DFT results

At the PW6B95-D3(BJ)//ωB97X-D3(BJ) level, the reactant complex of the gas-phase reaction Ru(C2H5)Cp(CO)2 + Si(OH)(CH3)(OSiH3)2 → Ru(OSi(CH3)(OSiH3)2)Cp(CO)2 + C2H6 (singlet; second reactant: a molecular model of a silanol beside a methyl; surface modeled: a low-k organosilicate) (remark: not checked against measurements) shows a ΔH_298 with respect to the isolated reactants of -31.4 kJ mol⁻¹.

At the r2SCAN-D4//ωB97X-D3(BJ) level, the entrance-channel complex of the gas-phase RhCl₃ + SiH₄ → RhH(SiH₃)Cl₃ oxidative addition (in the singlet electronic state) (remark: not checked against measurements; a ground state's spin is unsure) shows a ΔH_298 with respect to the isolated reactants of -58.4 kJ mol⁻¹.

According to PW6B95-D3(BJ)//ωB97X-D3(BJ), the BCl₃···HN(CH₃)₂ precursor complex on the gas-phase protolysis pathway to BCl₂N(CH₃)₂ + HCl (in the singlet electronic state) (remark: not checked against measurements) has a ΔH_298 with respect to the isolated reactants of -124.8 kJ mol⁻¹.

At the r2SCAN-D4//ωB97X-D3(BJ) level, an intermediate of the gas-phase ligand exchange MoO2F2 + AlCl3 → MoO2ClF + AlCl2F (singlet, with both the old and the new bonds) (remark: not checked against measurements) shows a ΔH_298 with respect to the isolated reactants of -102.4 kJ mol⁻¹.

According to ωB97M-V//ωB97X-D3(BJ), the product complex of the gas-phase silylation Mo(CH2CHCH2)Cp(CO)2 + SiH4 → Mo(SiH3)Cp(CO)2 + CH3CHCH2 (in the singlet electronic state) (remark: not checked against measurements) has a ΔH_298 with respect to the isolated reactants of -12.7 kJ mol⁻¹.

According to PW6B95-D3(BJ)//ωB97X-D3(BJ), the reactant complex of the gas-phase reaction CoCp(CO) + Si(OH)(CH3)(OSiH3)2 → CoH(OSi(CH3)(OSiH3)2)Cp(CO) (triplet; second reactant: a molecular model of a silanol beside a methyl; surface modeled: a low-k organosilicate) (remark: not checked against measurements) has a ΔH_298 with respect to the isolated reactants of -45.0 kJ mol⁻¹.

At the PW6B95-D3(BJ)//ωB97X-D3(BJ) level, the product complex of the gas-phase silylation HfF4 + Si2H6 → Hf(SiH3)F3 + SiH3F (singlet) (remark: not checked against measurements) shows a ΔH_298 with respect to the isolated reactants of 53.1 kJ mol⁻¹.

At the PBE0-D3(BJ)//ωB97X-D3(BJ) level, the reactant complex of the gas-phase abstraction MoH2Cp2 + NH2 → MoHCp2 + NH3 (doublet) (remark: not checked against measurements) shows a ΔH_298 with respect to the isolated reactants of -14.7 kJ mol⁻¹.